transition-state theory on ωB97M-V//r2SCAN+rVV10 predicts that (cyclopentadienyl)indium adsorbed on a full inhibitor layer of (dimethylamino)trimethylsilane (bound by SiMe3(NMe2) + H* → SiC3H9* + C2H7N; 2.5 per nm²), less one molecule per cell, on non-crystalline HfO₂ with 6.7 surface OH groups per square nanometer (surface cell area 1.19 nm², p = 10 Pa) (remark: not checked against measurements; one patch of a glass that a learned potential made; with estimated vibrations) has a base-10 logarithm of the equilibrium fractional coverage of the intact adsorbate at 250 °C, without reactions of -4.8.